First-principles data

[DFT-PBEsol] bare (111)-oriented Ir, band of the rock of CH3 bonded to N (the 2nd highest in wavenumber of 4 such; one mode per cell) at the reacting site after the step Hf(NMe2)4 → Hf(NMe2)3* + NMe2*, 1.0 nm² cell (remark: such values missed their lab check in r2SCAN+rVV10; the product may have lower forms): harm. freq. = 1141 cm-1
[rev-vdW-DF2] clean monoclinic HfO2(001), ordered monolayer of the carboxylic acid C12H24O3 (R-COOH → RCOO* + H*, R = 11-hydroxyundecyl, H* on a surface anion), 3.79 molecules per nm², 1 per cell (remark: this kind of calculation missed its lab check; such changes were mostly too negative; the surface may rebuild to a lower form; includes a rearrangement of the surface): WF shift vs. uncoated substrate (flat-band vacuum-level step) = -1.83 eV
[RPBE//r2SCAN+rVV10] bare a-InGaZnO4, etch step F2(g) → F (on 1 O) + F (on 2 Zn) (F2 breaking its F-F bond), 1.16 nm² cell (remark: not checked against measurements; a lower product lies off this path; one patch of a glass that a learned potential made): reaction energy from separated reactants to product = -2.21 eV
[PBE0-D3(BJ)/SMD//B3LYP-D4] aqueous Si-N bond scission in Si(NH2)2(OH)-N(SiH3)2 (a cluster representing silicon nitride) by H3PO4 in the presence of H3O⁺, 3 further explicit waters, etchant at 1 mol/L, its parts already together, associative path (remark: this method missed its lab check; the change with temperature is unreliable; probably overstates the barrier, as another protonated group would leave first; ωB97M-V's Si-N barriers are far below those from measured etch rates): log₁₀(k_TST/s⁻¹) per bond (80 °C, [preassociated etchant] = 1 M) = 6.8, log₁₀(k_TST/s⁻¹) per bond (160 °C, [preassociated etchant] = 1 M) = 7.8
[r2SCAN with a full core hole] a-InGaZnO (In:Ga:Zn = 4:1:1), O atom (neighbours In at 2.19 Å (which has 5 O), In at 2.25 Å (5 O), In at 2.29 Å (5 O), In at 2.32 Å (6 O); 1.68 Å from the defect) at an O vacancy (charge +2; the missing O was bonded to 4 In; nearest metals In at 2.0 Å, In at 2.3 Å, In at 2.5 Å, In at 2.6 Å and In at 3.1 Å), 1 eV broadening, energy scale calibrated to ZnO's measured peak (remark: not checked against measurements; a learned potential made the glass; includes a lasting rearrangement of the glass): O K-edge XANES peak height (absolute cross section, peak 1 of 3) = 1.24 Mb, σ_peak (O K-edge, 2nd of 3 peaks) = 0.69 Mb, photoabsorption cross-section σ at the 3rd of 3 O K-edge peaks = 0.44 Mb
[rev-vdW-DF2] 4H-SiC(0001), with one OH on each top Si atom, ordered monolayer of the silanetriol C2H8O3Si (O-H* + R-Si(OH)3 → O-Si(OH)2R* + H2O, R = ethyl), 4.88 molecules per nm², 2 per cell (remark: this kind of calculation missed its lab check; on the hexagonally stacked one of this polytype's two terraces; the silanes aren't cross-linked): molecular layer thickness, taken as the vertical distance from the uncoated surface's top atom to the layer's top atom, H not counted = 4.4 angstrom
[hybrid DFT (HSE06)] cubic yttrium oxide, N on the O site complexed with Ca on the Y site, charge +1, spin 1/2, on the Y site with 6 O at a mean 2.28 Å, about C1 symmetry, nucleus: Ca with 5 O at 2.27 to 2.33 Å and 1 N at 2.36 Å, part of the defect, 2.36 Å from the atom with the most spin (remark: the isotropic part lacks core polarization): isotropic ⁴³Ca hyperfine coupling a = 1.40 MHz, anisotropic ⁴³Ca hyperfine constant b (A∥ = a + 2b) = -1.36 MHz
[rev-vdW-DF2] (111) face of Ge with one Ge–H bond per top-layer atom, ordered monolayer of the alkene C12H7F17 (Ge-H* + R-CH=CH2 → Ge-CH2CH2R*, R = 1H,1H,2H,2H-perfluorodecyl) (remark: not checked against measurements; a small difference, which magnifies errors): ΔE_rxn per additional molecule for a coverage change from 2.41 to 2.89 nm⁻² (exothermic if negative) = -2.7 eV, ΔE_rxn per additional molecule for a coverage change from 2.89 to 3.61 nm⁻² (exothermic if negative) = -1.6 eV
[PBE0-D3(BJ) on r2SCAN+rVV10 geometries] amorphous phase of La2O3, reaction La-O + HBr → La-Br + H-O of one molecule with one La-O bond, at one 2.41 Å bond picked as typical, with the attacked La bonded to 6 O, and the leaving O to 4 La at angles of 95°, 98° and 110° to the bond (remark: a learned potential made the glass): calculated Γ-point band gap of the cell before the molecule is introduced = 5.65 eV
[transition-state theory on r2SCAN+rVV10] a single Mn adatom on Ag(111) under 1.5% of biaxial compression (remark: not checked against measurements; only a scale, as the barrier is under 3 kT): adatom hop rate per path along the easy diffusion direction at 25 °C = 2.8e+11 s⁻¹, adatom hop rate per path along the easy diffusion direction at 100 °C = 4e+11 s⁻¹, adatom hop rate per path along the easy diffusion direction at 250 °C = 5.9e+11 s⁻¹, adatom hop rate per path along the easy diffusion direction at 400 °C = 7.3e+11 s⁻¹
[binary-encounter-Bethe (BEB) theory on Hartree-Fock orbitals with an ωB97M-V threshold] gaseous Hf(vinyl)(NMe2)3, name: tris(dimethylamido)(vinyl)hafnium (remark: not checked against measurements): ⟨σ_ion v⟩ for Maxwellian electrons at kT_e = 2 eV = 1.4e-15 m³/s, ⟨σ_ion v⟩ for Maxwellian electrons at kT_e = 3 eV = 8.6e-15 m³/s, ⟨σ_ion v⟩ for Maxwellian electrons at kT_e = 5 eV = 4.8e-14 m³/s, ⟨σ_ion v⟩ for Maxwellian electrons at kT_e = 10 eV = 2.3e-13 m³/s
[DFT (r2SCAN)] a-InGaO (In:Ga = 1:5), H atom (neighbours Ga at 1.54 Å (which has 3 O), Ga at 2.02 Å (5 O); nearest O at 2.32 and 2.46 Å) at an O vacancy holding one H (charge 0; as H on metal; the missing O was bonded to 3 Ga; nearest metals Ga at 1.9 Å, Ga at 1.9 Å, Ga at 2.5 Å, Ga at 3.3 Å and Ga at 3.5 Å) (remark: not checked against measurements; a learned potential made the glass; this form is never the stable one in HSE06): one-third of the trace of the ¹H hyperfine tensor = 4.8 MHz, principal value of A(¹H) with the smallest magnitude = 3.4 MHz, ¹H A-tensor principal value (middle by absolute value) = 3.9 MHz, ¹H A-tensor principal value (largest by absolute value) = 7.1 MHz
[PBE0-D3(BJ)//ωB97X-D3(BJ)] gas-phase dissociative electron attachment e⁻ + SbMe2Ph → SbMe2 + Ph⁻ (remark: not checked against measurements): thermodynamic threshold energy at 0 K = 1.97 eV
[r2SCAN+rVV10] Sr and Zr co-doped wurtzite AlN (25% and 25% of cation sites, respectively), stress-free, one quasi-random Al24Sr12Zr12N48 cell, lowest unconstrained path found for polarization reversal in 48 formula units (remark: not checked against measurements; the path passes a structure below both polar states): ferroelectric switching barrier = 15.1 meV per formula unit
[DFT (LDA)] antipolar o-Hf0.5Zr0.5O2 (Pbca) doped with 12.5 cat.% Ta and with N on 6.25% of the anion sites, stress-free, one quasi-random Hf14Zr14Ta4O60N4 cell (remark: not checked against measurements): calculated VBM–CBM gap (counting any defect levels) = 2.82 eV
[transition-state theory on RPBE//r2SCAN+rVV10] adsorbate-free InP(111)A in its (2×2) phase, reaction Si2H6(g) → SiH3* + SiH3* (dissociative adsorption; SiH3 goes to the In atom and SiH3 to the P atom) at two bonded surface atoms (bare In and bare P), 1.80 nm² cell (remark: r2SCAN+rVV10 missed its lab check on barriers): log₁₀ of the rate of crossing the barrier from the gas, per free site, in s⁻¹, at p = 1 Torr and T = 400 °C = -11.8, log₁₀ of the rate of crossing the barrier from the gas, per free site, in s⁻¹, at p = 1 Torr and T = 550 °C = -9.3, log₁₀ of the rate of crossing the barrier from the gas, per free site, in s⁻¹, at p = 1 Torr and T = 700 °C = -7.5